With HSE, we obtain for neutral In on the Ga site (In_Ga) in tetragonal GaIn2Zr in No. 123 (32-atom simulation cell, with respect to the elemental phases) (remark: doubtful: it includes the strain energy of another functional's geometry) a formation enthalpy of 0.4 eV.
With PBEsol+DMFT, we obtain for tetragonal ordered Fe2CoSn0.5Si0.5 in No. 115 a largest paramagnetic-state d-shell local moment at long times of 2.455 Bohr magnetons and a highest instantaneous on-site magnetic moment of the d electrons of 2.671 Bohr magnetons.
Calculations on a neutral B vacancy in LaPt3PdB in P-31m (36-atom cell) with GGA-PBEsol yield a DOS within ~0.4 eV of EF of 0.382 states/eV per atom.
Calculations on the (100) surface of monoclinic Ru2V5 in No. 12 (9.3 Å thick film) with HISS yield a DOS within ~0.2 eV of EF of 0.532 states/eV per atom.
With HSE, we obtain for neutral Sn on the Te site (Sn_Te) (next to 1 Ag, 2 In and 3 Sn) in monoclinic InSn2AgTe4 in No. 10 (32-site supercell) a DOS within ~0.4 eV of EF of 0.307 states/eV per atom.
With BLYP, we obtain for the (010) surface of orthorhombic Al2Ca3Si2 in No. 71 (11.1 Å thick film) a WF of 2.3 eV.
Calculations on Sb substituting for Bi in Cs3Bi2Cl9 in P321 (1 in 4) with GGA-PBEsol yield an a-axis length of 7.632 angstrom, a c-axis lattice parameter of 9.349 angstrom, a ⟨d⟩ from the doped site to its 6 NNs of 2.650 angstrom and a volume change per atom of -0.288 %.
Calculations on the (010) surface of monoclinic ordered GeS0.5Se0.25Te0.25 in No. 11 (5.9 Å thick film) with r²SCAN yield an electron affinity of 4.2 eV.
With GGA-PBEsol, we obtain for substitutional Zn on the Ni site (Zn_Ni) in hexagonal NiLaP in No. 194 (on 1 of 12 sublattice sites) a ΔE_sub of 0.7 eV.
Calculations on the (110) surface of orthorhombic NiSbAs in No. 31 (8.9 Å thick film) with WC yield a WF of 4.6 eV.
With HSE, we obtain for the (10-10) surface of Ag5Cu4 in P-3m1 (9.6 Å film) a calculated electronic band gap of 0.0 eV.
Calculations on the (11-20) surface of HfZrCS in R3m (5.0 Å film) with r²SCAN yield a γ_surf of 2.4 J/m².
Calculations on tetragonal AuPdCa2 in No. 123 with TM yield a DOS within ~0.4 eV of EF of 0.471 states/eV per atom.
With rev-vdW-DF2, we obtain for substitutional Ir on the Pt site (Ir_Pt) in rhombohedral Al4Pt3Rh in No. 146 (on 1 of 12 sublattice sites) (remark: doubtful: it includes the strain energy of another functional's geometry) a ΔE_sub of 0.5 eV.
Calculations on a neutral Ti vacancy (V_Ti) in tetragonal TiHfSb in No. 129 (24-site supercell) with v2-sregTM yield a DOS within ~0.4 eV of EF of 0.696 states/eV per atom.
With HSE06+D3, we obtain for triclinic BiSb3Se8 in No. 1 a calculated electronic band gap of 1.3 eV.